DFT results

Task: estimate the DFT (r2SCAN) result for Sr2YAgCu2O7 (space group Ima2).
Answer: formation enthalpy -1.95 eV/atom